Calculated properties

With r2SCAN, we obtain for Cd<sub>3</sub>CsLiTe<sub>4</sub> (space group Cm, monoclinic) a formation energy of -0.81 eV per atom. With r2SCAN, we obtain for BiHoSe (space group P4/nmm, tetragonal) (remark: 4f moments left out) a net magnetic moment of 0.00 μB per atom. With r2SCAN, we obtain for IrMn (space group I4<sub>1</sub>/amd, tetragonal) a formation energy of -0.37 eV per atom. Calculations on Na2PtH4 (space group P4/mmm) with r2SCANh yield a calculated band gap of 0.72 eV.